Relaxed structures from a DFT study of Y on Hf's site next to a vacancy of O in HfO2 (P21/c)

They can include metastable forms and reference structures, such as a clean host or a free molecule. Learned potentials proposed many of the starting structures, and made any amorphous part.

A periodic cell (Hf47O95Y, charge +1), relaxed in r2SCAN:
143
Lattice="-4.2421 10.3633 -5.2226 4.2421 10.3633 5.2226 11.0983 -5.1817 -5.2226" pbc="T T T"
Hf 7.769 7.554 -8.92
O 6.128 6.488 -8.002
O 6.571 3.86 -7.791
O 6.669 9.117 -7.723
O 8.566 6.903 -7.083
O 3.356 6.928 -7.009
O 8.46 1.859 -6.907
Hf 5.057 2.785 -6.749
Hf -0.02 7.984 -6.743
Hf 5.091 7.996 -6.747
Y 7.222 5.392 -6.356
Hf 7.311 0.217 -6.293
Hf 2.2 5.394 -6.321
Hf 2.204 10.583 -6.31
Hf 7.309 10.572 -6.307
O 9.062 -0.824 -6.062
O 3.925 4.326 -6.047
O -1.236 9.425 -5.954
O 3.929 9.516 -6.044
O 9.042 9.511 -6.031
O 10.861 -3.86 -5.351
O 5.729 1.307 -5.34
O 10.904 1.305 -5.329
O 0.63 6.516 -5.332
O 10.818 6.525 -5.303
O 5.682 6.564 -5.283
O 0.623 11.691 -5.33
O 5.734 11.706 -5.346
O 10.851 11.713 -5.325
O 10.989 3.888 -5.244
O 6.179 3.783 -5.09
O 1.119 9.033 -5.118
O 6.249 9.042 -5.111
O -2.148 11.267 -4.454
O 8.043 0.841 -4.39
O 2.925 6.017 -4.406
O 8.121 6.016 -4.403
O 2.934 11.221 -4.405
O 8.051 11.234 -4.416
Hf 9.772 -0.23 -4.132
Hf 4.657 4.953 -4.126
Hf 4.67 10.149 -4.141
Hf 9.769 10.147 -4.13
Hf -0.452 10.161 -4.128
Hf 9.758 15.323 -4.137
Hf 9.819 5.074 -3.967
Hf 6.878 2.369 -3.704
Hf 11.978 2.352 -3.692
Hf 6.88 7.542 -3.7
Hf 1.81 7.563 -3.731
Hf 12.008 7.591 -3.684
Hf 1.768 12.74 -3.7
Hf 6.858 12.739 -3.709
Hf 11.958 12.778 -3.675
O 8.621 3.467 -3.505
O 8.589 -1.722 -3.433
O 3.478 3.45 -3.416
O 3.508 8.624 -3.439
O 8.606 8.632 -3.419
O 3.485 13.816 -3.427
O 8.545 13.823 -3.432
O -1.617 13.853 -3.425
O -1.746 8.847 -3.168
O 5.308 1.255 -2.721
O 10.409 1.264 -2.733
O 0.191 6.437 -2.733
O 5.304 6.427 -2.705
O 10.448 6.469 -2.651
O 0.197 11.617 -2.715
O 5.283 11.612 -2.723
O 10.453 11.605 -2.719
O 5.294 16.798 -2.719
O 5.786 -1.253 -2.497
O 0.694 3.935 -2.509
O 5.799 3.919 -2.493
O 10.931 3.944 -2.495
O 0.712 9.083 -2.528
O 5.8 9.093 -2.502
O 10.912 9.106 -2.483
O 0.701 14.306 -2.492
O 5.787 14.287 -2.504
O 2.517 1.695 -1.82
O 12.717 1.725 -1.829
O 7.614 1.751 -1.794
O 2.492 6.902 -1.81
O 7.624 6.899 -1.81
O 12.743 6.927 -1.782
O 2.486 12.093 -1.784
O 7.594 12.07 -1.81
O 2.503 17.261 -1.808
Hf -0.772 7.821 -1.614
Hf -0.869 2.806 -1.518
Hf 4.236 2.792 -1.528
Hf 9.335 2.806 -1.533
Hf 4.221 7.982 -1.52
Hf 9.324 8.012 -1.499
Hf -0.891 13.19 -1.53
Hf 4.221 13.17 -1.528
Hf 1.323 0.215 -1.089
Hf 1.379 5.355 -1.071
Hf 6.437 5.397 -1.09
Hf 1.305 10.596 -1.099
Hf 6.418 10.573 -1.089
Hf 1.321 15.781 -1.072
Hf 11.572 5.415 -1.045
O 3.073 4.302 -0.801
O 8.178 4.334 -0.841
O 13.275 4.315 -0.809
O 2.994 9.473 -0.807
O 8.14 9.49 -0.796
O 3.04 14.686 -0.801
O 4.866 6.519 -0.108
O 9.973 6.533 -0.092
O 4.842 11.689 -0.116
O 0.257 3.836 0.107
O 5.375 3.842 0.115
O 10.465 3.851 0.102
O 5.331 9.03 0.107
O 10.474 9.042 0.115
O 0.263 14.231 0.131
O 5.359 14.198 0.097
O 0.254 19.393 0.107
O 12.278 6.046 0.828
O 2.087 6.054 0.817
O 7.178 6.052 0.807
O 2.008 11.195 0.82
O 7.171 11.232 0.797
O 2.101 16.479 0.852
Hf 3.817 4.969 1.102
Hf 8.899 4.971 1.083
Hf 3.768 10.148 1.085
Hf 8.895 10.156 1.092
Hf 3.796 15.314 1.06
Hf 6.003 7.559 1.525
Hf 11.105 7.567 1.536
Hf 6.004 12.729 1.518
O 2.566 8.65 1.788
O 7.706 8.661 1.823
O 2.631 13.812 1.786
O 4.428 6.45 2.51
O 4.425 11.625 2.49
O 4.896 9.109 2.713
Hf 3.348 7.99 3.694

A periodic cell (Hf47O95Y, net moment 1 μB), relaxed in r2SCAN:
143
Lattice="-4.2421 10.3633 -5.2226 4.2421 10.3633 5.2226 11.0983 -5.1817 -5.2226" pbc="T T T"
Hf 7.716 7.609 -8.999
O 6.239 6.5 -7.991
O 6.597 3.85 -7.801
O 6.683 9.113 -7.731
O 8.47 1.752 -7.007
O 3.382 6.905 -7.026
Hf 5.072 2.797 -6.754
Hf -0.015 8.001 -6.741
Hf 5.102 7.991 -6.737
Hf 7.302 0.218 -6.316
Hf 2.195 5.399 -6.315
Y 7.313 5.361 -6.326
Hf 2.196 10.58 -6.309
Hf 7.307 10.58 -6.31
O 9.033 -0.854 -6.043
O 3.912 4.321 -6.039
O 9.191 4.36 -6.046
O 9.001 9.42 -6.017
O -1.189 9.521 -6.027
O 3.922 9.501 -6.036
O 10.852 -3.839 -5.366
O 5.728 1.315 -5.338
O 10.856 1.336 -5.335
O 0.62 6.52 -5.34
O 10.861 6.541 -5.335
O 5.669 6.569 -5.276
O 0.621 11.696 -5.326
O 5.734 11.701 -5.341
O 10.849 11.701 -5.331
O 6.176 3.802 -5.091
O 1.116 9.03 -5.111
O 6.242 9.049 -5.111
O 8.04 0.868 -4.408
O 2.913 6.03 -4.403
O 8.131 6.143 -4.393
O 2.932 11.218 -4.406
O 8.058 11.238 -4.427
O -2.21 11.22 -4.342
Hf 9.754 -0.201 -4.136
Hf 4.653 4.973 -4.133
Hf 9.787 4.97 -4.134
Hf -0.465 10.147 -4.122
Hf 4.662 10.141 -4.133
Hf 9.763 10.137 -4.126
Hf 9.773 15.321 -4.141
Hf 6.858 2.373 -3.696
Hf 11.996 2.373 -3.695
Hf 1.764 7.558 -3.705
Hf 6.87 7.553 -3.693
Hf 11.991 7.555 -3.694
Hf 1.768 12.726 -3.702
Hf 6.862 12.736 -3.709
Hf 11.975 12.739 -3.697
O 8.599 -1.717 -3.424
O 3.477 3.458 -3.409
O 8.585 3.472 -3.436
O -1.627 8.621 -3.433
O 3.49 8.627 -3.427
O 8.578 8.675 -3.382
O -1.641 13.788 -3.374
O 3.482 13.81 -3.431
O 8.547 13.841 -3.428
O 5.294 1.257 -2.717
O 10.411 1.26 -2.723
O 0.2 6.434 -2.731
O 5.3 6.431 -2.696
O 10.43 6.44 -2.712
O 0.172 11.626 -2.712
O 5.29 11.618 -2.727
O 10.406 11.59 -2.721
O 5.303 16.807 -2.721
O 5.8 -1.252 -2.498
O 0.683 3.93 -2.504
O 5.792 3.927 -2.486
O 10.911 3.921 -2.494
O 0.69 9.11 -2.507
O 5.79 9.111 -2.495
O 10.916 9.096 -2.5
O 0.685 14.297 -2.491
O 5.784 14.29 -2.501
O 2.489 1.735 -1.777
O 7.609 1.731 -1.794
O 12.742 1.708 -1.799
O 2.499 6.915 -1.792
O 7.606 6.911 -1.78
O 12.734 6.906 -1.803
O 2.486 12.098 -1.794
O 7.601 12.077 -1.81
O 2.496 17.296 -1.783
Hf -0.898 2.813 -1.544
Hf 4.221 2.807 -1.518
Hf 9.33 2.815 -1.528
Hf -0.873 7.983 -1.524
Hf 4.227 7.986 -1.52
Hf 9.332 7.99 -1.517
Hf -0.811 13.209 -1.513
Hf 4.221 13.167 -1.525
Hf 1.321 0.213 -1.089
Hf 1.329 5.407 -1.097
Hf 6.433 5.399 -1.078
Hf 11.55 5.4 -1.085
Hf 1.326 10.568 -1.08
Hf 6.434 10.575 -1.085
Hf 1.342 15.784 -1.074
O 3.036 4.306 -0.79
O 8.157 4.321 -0.81
O 13.275 4.313 -0.809
O 3.063 9.512 -0.822
O 8.154 9.494 -0.795
O 3.056 14.692 -0.824
O 4.853 6.509 -0.096
O 9.98 6.513 -0.106
O 4.867 11.696 -0.116
O 5.35 3.842 0.125
O 10.464 3.849 0.108
O 0.236 3.863 0.091
O 0.316 9.024 0.133
O 5.362 9.021 0.115
O 10.474 9.024 0.111
O 0.256 14.226 0.111
O 5.359 14.204 0.108
O 0.254 19.396 0.094
O 2.058 6.029 0.819
O 7.17 6.04 0.829
O 12.301 6.057 0.808
O 2.064 11.222 0.818
O 7.175 11.229 0.819
O 2.064 16.398 0.823
Hf 3.78 4.963 1.095
Hf 8.899 4.967 1.091
Hf 3.79 10.148 1.086
Hf 8.9 10.146 1.088
Hf 3.796 15.331 1.082
Hf 6.003 7.558 1.528
Hf 11.122 7.557 1.524
Hf 6.005 12.74 1.525
O 2.629 8.625 1.8
O 7.727 8.637 1.806
O 2.619 13.814 1.785
O 4.435 6.434 2.507
O 4.434 11.62 2.49
O 4.931 9.114 2.723
Hf 3.357 7.988 3.699

A periodic cell (Hf47O95Y, charge -1), relaxed in r2SCAN:
143
Lattice="-4.2421 10.3633 -5.2226 4.2421 10.3633 5.2226 11.0983 -5.1817 -5.2226" pbc="T T T"
Hf 7.756 7.564 -8.916
O 6.142 6.472 -8.008
O 6.587 3.841 -7.8
O 6.668 9.119 -7.725
O 8.523 6.999 -7.057
O 8.452 1.788 -6.965
O 3.367 6.911 -7.017
Hf 5.069 2.796 -6.751
Hf -0.02 7.992 -6.739
Hf 5.12 7.958 -6.743
Hf 7.308 0.214 -6.31
Y 7.391 5.31 -6.327
Hf 2.193 5.401 -6.31
Hf 2.205 10.575 -6.304
Hf 7.311 10.578 -6.309
O 9.042 -0.851 -6.045
O 3.905 4.321 -6.043
O -1.203 9.481 -6.005
O 3.927 9.488 -6.036
O 9.056 9.534 -6.045
O 10.861 -3.85 -5.355
O 5.727 1.299 -5.346
O 10.845 1.343 -5.328
O 0.617 6.521 -5.338
O 5.695 6.541 -5.284
O 10.869 6.542 -5.327
O 0.626 11.698 -5.335
O 5.731 11.696 -5.337
O 10.853 11.711 -5.328
O 6.157 3.772 -5.088
O 1.11 9.029 -5.094
O 6.252 9.032 -5.115
O 8.033 0.839 -4.395
O 2.918 6.035 -4.403
O -2.174 11.234 -4.414
O 2.935 11.217 -4.404
O 8.043 11.228 -4.406
O 8.096 6.034 -4.331
Hf 9.769 -0.22 -4.13
Hf 4.663 4.97 -4.143
Hf 9.782 4.953 -4.113
Hf 4.663 10.129 -4.14
Hf 9.768 10.142 -4.133
Hf -0.46 10.152 -4.114
Hf 9.766 15.326 -4.133
Hf 6.869 2.362 -3.706
Hf 11.987 2.369 -3.693
Hf 1.751 7.546 -3.687
Hf 6.88 7.525 -3.709
Hf 11.988 7.561 -3.694
Hf 1.764 12.739 -3.705
Hf 6.857 12.734 -3.703
Hf 11.968 12.746 -3.689
O -1.605 13.841 -3.455
O 8.593 -1.726 -3.426
O 3.483 3.45 -3.424
O 8.611 3.431 -3.442
O 3.481 8.63 -3.422
O 8.602 8.635 -3.425
O 3.49 13.809 -3.433
O 8.541 13.833 -3.428
O -1.681 8.7 -3.333
O 5.302 1.253 -2.726
O 10.413 1.256 -2.719
O 0.206 6.416 -2.731
O 5.299 6.428 -2.703
O 10.438 6.452 -2.703
O 0.201 11.632 -2.729
O 5.286 11.611 -2.724
O 10.414 11.594 -2.724
O 5.298 16.801 -2.722
O 5.791 -1.256 -2.491
O 0.689 3.914 -2.495
O 5.801 3.925 -2.495
O 10.923 3.915 -2.482
O 0.666 9.108 -2.481
O 5.795 9.102 -2.504
O 10.915 9.104 -2.494
O 0.704 14.307 -2.506
O 5.783 14.29 -2.496
O 2.508 1.72 -1.8
O 7.608 1.732 -1.786
O 12.728 1.732 -1.796
O 2.498 6.918 -1.789
O 7.601 6.926 -1.775
O 12.74 6.908 -1.793
O 2.494 12.098 -1.793
O 7.593 12.081 -1.802
O 2.498 17.278 -1.794
Hf -0.883 2.807 -1.521
Hf 4.224 2.814 -1.527
Hf 9.336 2.806 -1.523
Hf 4.222 7.992 -1.525
Hf 9.335 7.985 -1.524
Hf -0.924 8.051 -1.458
Hf -0.883 13.188 -1.535
Hf 4.219 13.171 -1.522
Hf 1.324 0.218 -1.088
Hf 1.316 5.406 -1.091
Hf 6.437 5.401 -1.089
Hf 11.552 5.404 -1.086
Hf 1.313 10.59 -1.083
Hf 6.431 10.571 -1.091
Hf 1.326 15.768 -1.078
O 3.055 4.334 -0.828
O 8.165 4.327 -0.823
O 13.277 4.321 -0.816
O 3.046 9.508 -0.815
O 8.16 9.499 -0.812
O 3.052 14.691 -0.817
O 4.869 6.526 -0.107
O 9.97 6.514 -0.108
O 4.865 11.698 -0.115
O 5.362 3.848 0.108
O 10.461 3.845 0.111
O 0.245 3.855 0.111
O 0.244 9.023 0.122
O 5.358 9.029 0.111
O 10.472 9.019 0.113
O 0.258 14.229 0.122
O 5.357 14.207 0.113
O 0.255 19.396 0.098
O 7.17 6.037 0.824
O 12.277 6.043 0.811
O 2.066 6.052 0.809
O 2.063 11.222 0.821
O 7.174 11.221 0.812
O 2.074 16.423 0.833
Hf 3.796 4.977 1.08
Hf 8.9 4.968 1.088
Hf 3.784 10.148 1.086
Hf 8.902 10.146 1.085
Hf 3.792 15.329 1.095
Hf 6.003 7.557 1.527
Hf 11.12 7.556 1.529
Hf 6.007 12.737 1.523
O 2.617 8.634 1.797
O 7.724 8.638 1.804
O 2.621 13.815 1.796
O 4.43 6.446 2.504
O 4.435 11.618 2.492
O 4.927 9.11 2.718
Hf 3.354 7.993 3.699
